Simulation summary

Q: What does TM give for InAl5AsSb5 in P3m1 (+1.5% (11-20) biaxial strain)?
A: The strain energy is 4.425 meV/atom and the half-trace of the in-plane stress tensor (compression negative) is 1.616 GPa.

Task: estimate the SevenNet-0 (machine-learned potential) result for Ba2ZnF6 in P-3m1 (-0.75% strain applied along the [0001] axis).
Answer: strain energy 0.178 meV/atom and σ_uniaxial (tensile > 0) -0.485 GPa

Task: estimate the SevenNet-0 (machine-learned potential) result for IrPdO4 in Cmmm (+2.25% biaxial strain in the (001) plane).
Answer: strain energy 6.533 meV/atom and half-trace of the in-plane stress tensor (compression negative) 4.191 GPa

Q: What does GFN1-xTB (tight binding) give for ordered Si0.5Sn0.5 in Imm2 (-4.5% strain applied along the [001] axis)?
A: The strain energy is 8.038 meV/atom and the σ_uniaxial (tensile > 0) is -1.883 GPa.

Task: estimate the r²SCAN result for Hg4ZnSe2Te3 in R3m (-3% biaxial strain in the (11-20) plane, other dimensions held).
Answer: strain energy 19.44 meV/atom and half-trace of the in-plane stress tensor (compression negative) -3.490 GPa

Task: estimate the Stillinger-Weber (force field) result for ordered Cd0.25Zn0.75Se0.75Te0.25 in Pmm2 (+1.2% strain applied along the [010] axis).
Answer: strain energy 1.002 meV/atom and σ_uniaxial (tensile > 0) 1.044 GPa

Q: What does PET-OMAD-S (machine-learned potential) give for Pt6CdAg3 in Pm (+1.5% biaxial strain in the (010) plane)?
A: The strain energy is 6.685 meV/atom and the half-trace of the in-plane stress tensor (compression negative) is 4.566 GPa.

Task: estimate the GFN1-xTB (tight binding) result for SiGe in P-4m2 (+2% uniaxial strain along [100]).
Answer: strain energy 2.874 meV/atom and σ_uniaxial (tensile > 0) 1.947 GPa